Calculated properties

With r2SCAN+rVV10, we obtain for an unsupported (01-11)-oriented slab of 6 cation layers from the P-3m1 hexagonal polymorph of La2O3 (indices based on a 3.9 × 3.9 × 6.1 Å unit cell, 2×1 supercell, coverage of 8 H2O per 55 Å² on each side) (remark: not checked against measurements) a mean bond length of OH bound to 4 cations (inside the film) of 2.65 Å and a mean Bader charge of OH bound to 4 cations (inside the film) of -0.80 e.
Calculations on the reaction AsH3(g) → AsH2* + H* (dissociative adsorption; AsH2 goes to the Al atom and H to the N atom) at two bonded surface atoms (bare Al and bare N) on clean AlN(11-20) (1.07 nm² cell) with HSE06-D3(BJ)//r2SCAN+rVV10 (remark: its k-points omit Γ, so the gap may be too wide) yield a calculated gap of the thin slab with its surface states (before the step) of 4.75 eV, a highest occupied level of the slab (before the step, relative to vacuum) of -6.55 eV, a lowest unoccupied level of the slab (before the step, relative to vacuum) of -1.80 eV, a calculated gap of the thin slab with its surface states (at the transition state) of 4.08 eV and a calculated gap of the thin slab with its surface states (with the products adsorbed) of 3.38 eV.
With r2SCAN+rVV10, we obtain for the reaction Si-C + HCl → Si-Cl + H-C of one molecule with one Si-C bond in hydrogenated amorphous silicon carbide (SiC:H) with 42% H (modelled as Si40C44H60) (at one 1.88 Å bond picked for a low transition state, with the attacked Si bonded to 3 C and 1 Si, and the leaving C to 2 H and 2 Si at angles of 111°, 111° and 112° to the bond) (remark: the glass is a bond-switching model) a zero-point correction to the energy of the molecule beside the bond before it reacts (relative to the free gas and the empty glass) of 0.05 eV, a zero-point correction to the transition-state energy (relative to the free gas and the empty glass) of 0.02 eV and a zero-point correction to the reaction energy (from the free gas and the empty glass) of 0.15 eV.
Calculations on a zirconium disilicide(1 0 0) slab (Cmcm, #63) (C49 structure, axes c < a < b, 16.6 Å slab relaxed in the 1×1 cell, cut through an atomic plane whose atoms are split between the two faces, 1 Zr + 1 Si per cell outermost on one face and 1 Zr + 3 Si per cell on the other, face with 1 Zr + 1 Si per cell outermost, Zr atom 1.18 Å below the outermost atom) with r2SCAN (remark: r2SCAN probably overstates the clean faces' magnetism) yield an outward displacement from the bulk site of -1.21 Å, a lateral displacement from the bulk site of 1.88 Å, a Bader charge of 1.40 e, a shortest Zr-Si distance of 2.741 Å and an atomic magnetic moment of 0.01 μB.
With optB88-vdW//rev-vdW-DF2, we obtain for cyclo[C(CH2CH3)CH2CH2CHCH](ads) → EtCpH(ads) + H(ads) on iridium(100) (EtCpH: 1-ethylcyclopentadiene) (remark: the same calculation in rev-vdW-DF2 missed its lab check) an activation barrier from the adsorbed reactant of 0.16 eV.
Calculations on the reaction Nb-O + HCl → Nb-Cl + H-O of one molecule with one Nb-O bond in amorphous Nb2O5 (mean over 2 typical bonds) with rev-vdW-DF2 on r2SCAN+rVV10 geometries (remark: the same calculation in r2SCAN+rVV10 missed its lab check on reaction energies; a learned potential made the glass; the search is unsure in glasses with a metal; many such bonds gave no path; at some sites the attacked bond doesn't fully break; at some sites it includes a lasting rearrangement of the glass) yield a reaction energy (from the free gas and the empty glass, negative if favourable) of 0.18 eV.
Calculations on the reaction AlClF* → AlCl* + F* on Al/Ru-terminated RuAl(110) with harmonic transition-state theory on optB88-vdW//rev-vdW-DF2 (remark: the same calculation in rev-vdW-DF2 missed its lab check on barriers) yield a log10 of the forward rate constant in s⁻¹ (200 °C) of 6.7, a log10 of the forward rate constant in s⁻¹ (300 °C) of 7.8, a log10 of the forward rate constant in s⁻¹ (400 °C) of 8.5 and a log10 of the backward rate constant in s⁻¹ (300 °C, per site at unit coverages) of 12.5.
With r2SCAN on HSE06 geometries, we obtain for a rhodium-for-hafnium substitution (Rh_Hf) in monoclinic hafnium oxide (P21/c, #14) (charge +1, spin 1, about C1 symmetry, nucleus: O with 1 Rh at 1.84 Å and 2 Hf at 2.31 to 2.33 Å, 1.84 Å from the atom with the most spin) (remark: the sign means little, as η is near 1) a quadrupole coupling eQVzz/h of ¹⁷O of 3.25 MHz.
With HSE06, we obtain for Hf0.5Zr0.5O2:Tm (Pca2₁, 6.25% cation-site substitution, 1.56% of O sites vacant for charge balance) (zero pressure, one Hf15Zr15Tm2O63 SQS) (remark: not checked against measurements) a mean optical permittivity of 4.48.
With r2SCAN+rVV10//rev-vdW-DF2, we obtain for the fragmentation of surface-bound Si3H8 into SiH3SiH2 and SiH3 adsorbates on Si-terminated CoSi2(111) after preadsorption of 9.0 × 10¹⁴ Cl atoms/cm² (slab cell with a surface area of 1.12 nm²) (remark: the same calculation in rev-vdW-DF2 missed its lab check on clean surfaces' barriers; the layer rearranges into a higher form than its reference, and a lower one may exist; an adsorbed state may be short-lived; the surface itself rearranges; may include a further rebuilding of the surface; only an estimate, as no saddle converged) a reverse activation barrier from the separately adsorbed products of 2.21 eV.
With transition-state theory with Eckart tunneling on PW6B95-D3(BJ)//ωB97X-D3(BJ), we obtain for the gas-phase abstraction Pt(MeCp)(CH3)3 + NH2 → Pt(cyclo[C(CH2)CHCHCHCH])(CH3)3 + NH3 (remark: not checked against measurements) a log10 of the rate constant in cm³ molecule⁻¹ s⁻¹ (300 °C, high-pressure limit) of -14.5.
Calculations on P_In near the Al2O3/In-terminated InP(001) interface (8.6 Å into the InP from interface 2, the lower cation-terminated (001) face of InP against Al2O3, at a site bonded to 4 P) with HSE06 (remark: one site in one model; one charge is only metastable; this method missed its lab check) yield a transition level above valence band of InP (0/-1) of 1.71 eV, a transition level below conduction band of InP (0/-1) of -0.39 eV, a transition level above valence band of amorphous Al2O3 (0/-1) of 2.94 eV and a transition level below conduction band of amorphous Al2O3 (0/-1) of 2.49 eV.
With HSE06 on r2SCAN+rVV10 geometries, we obtain for ZB AlN containing 8.33% strontium and 8.33% silicon (cation basis) (zero pressure, one Al40Sr4Si4N48 SQS) (remark: this method missed its lab check) a calculated band gap (counting any defect levels) of 3.3 eV.
Calculations on an added carbon atom in amorphous Mo2C (mean over sampled cells, zero-point vibrations neglected) with RPBE on rescaled r2SCAN geometries (remark: not checked against measurements; a most stable site has a host atom moved to another place, and a lower one may have been missed; a learned potential made the glass) yield a solution energy at the most stable site (per atom, from diamond) of -0.30 eV.
With r2SCAN, we obtain for an O atom (bonded to 3 In; 1.73 Å from the defect) at interstitial H (charge +1; as a hydroxyl; nearest metals In at 2.6 Å, In at 2.7 Å, In at 3.0 Å, In at 3.1 Å and In at 3.1 Å) in amorphous In-Zn mixed oxide with a molar In-to-Zn ratio of 2:1 (remark: not checked against measurements; a learned potential made the glass; includes a lasting rearrangement of the glass; without the cell's charged background, about 0.2 eV higher per unit of positive charge; with the core hole its sign may differ) an initial-state O 1s binding-energy shift (relative to its element's mean in the defect-free film) of -0.10 eV and an initial-state O 1s binding-energy shift (relative to the same atom without the defect) of 0.29 eV.
Calculations on zirconia (P21/c, #14) (baddeleyite-type, a < b < c setting, β = 99°, relaxed (pure) shear on the (011)[100] slip system) with r2SCAN yield a strain energy (at 1.4% shear strain) of 0.7 meV/atom, a strain energy (at 3.5% shear strain) of 4.3 meV/atom, a strain energy (at 7% shear strain) of 16.9 meV/atom, a strain energy (at 10.5% shear strain) of 37.2 meV/atom, a strain energy (at 12.2% shear strain) of 50.0 meV/atom and a strain energy (at 14% shear strain) of 64.0 meV/atom.
With HSE06 on r2SCAN geometries, we obtain for the recoil ejection of O from the surface of chlorinated rutile TiO2(110), with 2.6 terminal Cl and 2.6 bridging Cl per nm² (O bonded to 2 Ti atoms of the slab and 1.26 Å lower than the highest atom, initial velocity along the outward normal, 1.15 nm² supercell, T = 0 K) (remark: not checked against measurements) a frozen-atom removal energy (to take neutral O far away with every atom frozen) of 7.58 eV.
Calculations on a defect pair of interstitial hydrogen and an indium-for-tin substitution (H_i–In_Sn) in cassiterite (tin dioxide) (charge +1, spin 1/2, about C1 symmetry, nucleus: Sn with 6 O at 2.04 to 2.09 Å, 4.78 Å from the atom with the most spin) with DD-PBE0 on HSE06 geometries yield a net spin on the atom (in its Voronoi cell) of 0.000 electrons.
Calculations on Be_i at the 90° Shockley partial in silicon (Fd-3m, #227) (Burgers vector 1/6⟨112⟩, line along ⟨110⟩, glide plane (111), core structure: glide set, with the double-period reconstruction, one defect per 15.4 Å of line) with r2SCAN yield a distance from Be to its nearest atom (in the bulk, charge +1) of 2.29 Å, a Löwdin charge of Be (in the bulk, charge +1) of 1.52 e and a Hirshfeld moment of Be (in the bulk, charge +1) of 0.21 μB.
With HISS, we obtain for an As vacancy near the interface of pseudomorphic Al0.25Ga0.75As on GaAs(001) (7.8 Å into the Al0.25Ga0.75As from interface 2, at a site bonded to 1 Al + 3 Ga) (remark: one site in one model; not converged with the cell's size; the same calculation in HSE06 missed its lab check) a transition level above valence band of GaAs (-1/-3) of 1.33 eV.
Calculations on the band of the symmetric Pt-O stretch of O bonded to three Pt (one mode per cell) at the reacting site after the step MoO2Cl2 → MoOCl2* + O* on bare (111)-oriented Pt (1.1 nm² per periodic cell) with PBEsol (remark: the product may have lower forms) yield a mean length of the stretching bonds of 2.033 Å.
With PBEsol on HSE06 geometries, we obtain for a defect pair of an oxygen vacancy and an aluminum-for-silicon substitution (V_O–Al_Si) in zircon-type ZrSiO4 (charge 0, spin 1/2, about Cs symmetry, nucleus: Zr with 8 O at 2.12 to 2.28 Å, 3.63 Å from the atom with the most spin) (remark: the isotropic part lacks core polarization) an axial ⁹¹Zr hyperfine coupling b (A∥ = a + 2b) of -1.80 MHz.
Calculations on the aqueous cleavage of the Si-O bond of SiH(GeH3)2-OH (a cluster model of SiGe) by F⁻ (3 further explicit waters, etchant at 1 mol/L, an alternative to the lowest path found, associative path) with r2SCAN-D4/SMD//B3LYP-D4 (remark: this method missed its lab check; rough, as a constrained structure stands in for a saddle) yield a Gibbs energy barrier at 25 °C (largest rise from the reactants or any minimum reached first) of 85.4 kJ/mol.
With r2SCAN+rVV10, we obtain for centrosymmetric orthorhombic (Pbcn) HfO2 with Al dopants on 3.12% and V dopants on 3.12% of the metal sites (zero pressure, one Hf30AlVO64 SQS) a volume per cation site of 35.80 Å³.
With HSE06 band edges on the r2SCAN+rVV10 line-up, we obtain for a short-circuited Mo(110)/wurtzite Al0.67Sc0.33N(0001)/Mo(110) capacitor (8 cation planes thick, ordered alloy with zigzag chains of the rarer cation, bcc Mo strained to fit the film, abrupt single-domain model, with Nb in place of the metal of the electrode's first plane at its top interface, polarized toward the top interface) (remark: this method missed its lab check) an electron barrier (interface that the polarization points away from) of 1.39 eV, an electron barrier (interface that the polarization points toward) of 1.71 eV, a hole barrier (interface that the polarization points away from) of 2.86 eV and a hole barrier (interface that the polarization points toward) of 2.54 eV.
With HSE06 on r2SCAN geometries, we obtain for an H atom (neighbours In at 1.88 Å (which has 5 O), In at 1.94 Å (4 O); nearest O at 2.64 and 2.65 Å) at an O vacancy holding one H (charge +1; as H on metal; the missing O was bonded to 3 In; nearest metals In at 1.9 Å, In at 2.0 Å, In at 2.1 Å, Zn at 3.5 Å and In at 3.5 Å) in amorphous In-Zn mixed oxide with a molar In-to-Zn ratio of 5:1 (remark: such values missed their lab check, which had only other elements; a learned potential made the glass) a quadrupole coupling C_Q of ²H of 0.058 MHz and a field-gradient asymmetry η of 0.08.
With optB86b-vdW on r2SCAN geometries, we obtain for vacancy-mediated yttrium diffusion in copper (Fm-3m, #225) (substitutional on the Cu site, paired with V_Cu) (remark: the same calculation in r2SCAN missed its lab check on differences between solutes) an activation energy of diffusion with equilibrium vacancies of 1.26 eV and an activation energy of diffusion at a fixed vacancy concentration of 0.12 eV.
Calculations on a Ga atom (neighbours O at 1.84, 1.87, 1.92 and 1.97 Å; H at 1.73 Å; nearest metal In at 3.11 Å; 1.73 Å from the defect) at an O vacancy with one H 4.3 Å away (charge -1; as H on metal; the missing O was bonded to 2 In and 1 Ga; the metals nearest to the vacant site are In at 1.8 Å, In at 2.0 Å, In at 2.2 Å, In at 2.3 Å and In at 3.8 Å) in amorphous In-Ga oxide (In:Ga = 2:1) with HSE06 ΔSCF on r2SCAN geometries (remark: not checked against measurements; a learned potential made the glass; it may ionize in a larger cell; metals trap two of the electrons, and in HSE06 such forms are almost never as stable as charge +1; without the cell's charged background, about 0.2 eV higher per unit of positive charge) yield a core-level Ga 2p binding-energy shift (relative to its element's mean in the defect-free film) of -0.42 eV.
Calculations on the recoil ejection of SO from the surface of MoS2 monolayer after addition of O at an areal density of 8.6 per square nanometre (one trajectory at 0 K in a 1.40 nm² cell, SO recoiling as a unit along the outward normal with 3.075 eV, with 2 S-O bonds to the surface and S 3.25 Å under the highest atom, departing fragment: kicked atoms with clinging ligands, less any broken away) with r2SCAN molecular dynamics (remark: may be off, as the trajectory didn't conserve energy well) yield a greatest force pulling the departing fragment back of 1.63 eV/Å and a rise of the departing fragment at the greatest force of 0.61 Å.
With r2SCAN on HSE06 geometries, we obtain for a defect pair of interstitial hydrogen and a carbon-for-oxygen substitution (H_i–C_O) in c-indium oxide (charge 0, spin 1/2, about C1 symmetry, nucleus: In with 5 O at 2.14 to 2.22 Å and 1 C at 2.40 Å, 2.4 Å from the atom with the most spin) (remark: this charge is never the stable one; the isotropic part lacks core polarization) an isotropic ¹¹⁵In hyperfine coupling a of -59.8 MHz and an axial ¹¹⁵In hyperfine coupling b (A∥ = a + 2b) of 7.23 MHz.
With ωB97M-V/C-PCM//B3LYP-D4, we obtain for the attack of aqueous HF2⁻, accompanied by NH4⁺, that breaks the Ge–Ge bond of the Ge cluster model Ge(GeH3)2(OH)-GeH3 (direct reaction with 1 M pre-associated etchant without forming an adduct, 3 extra explicit solvent waters) (remark: this method missed its lab check; ωB97M-V's barriers for Ge and SiGe are far above those from measured etch rates) a Gibbs energy barrier at 25 °C (largest rise from the reactants or any minimum reached first) of 140.8 kJ/mol and a log10 of the Eyring rate per bond in s⁻¹ (25 °C, 1 mol/L of preassociated etchant) of -11.9.
Calculations on an O atom (bonded to 3 In and 1 Zn; 3.38 Å from the defect) at an O vacancy (charge 0; the missing O was bonded to 1 In, 1 Ga and 1 Zn; nearest metals Zn at 1.5 Å, In at 1.6 Å, Ga at 2.6 Å, Ga at 3.3 Å and In at 3.7 Å) in a-InGaZnO4 model prepared by cooling at 3 K/ps with HSE06 on r2SCAN geometries (remark: such values missed their lab check; a learned potential made the glass) yield a quadrupole coupling C_Q of ¹⁷O of -2.29 MHz.